| Crystal | Space group | Method | Result |
|---|---|---|---|
| Mn-In-Bi compound MnInBi2 | I-42d, #122 | r2SCAN meta-GGA | formation enthalpy 0.10 eV atom⁻¹ |
| PdPtBr4 | P-1 | HSE06+D3 | net magnetic moment μ 0.00 μB/atom |